Simulation summary

1. Cu2(NH3)4SO4 (P-421c): r2SCAN+U net magnetization 0.00 μB/atom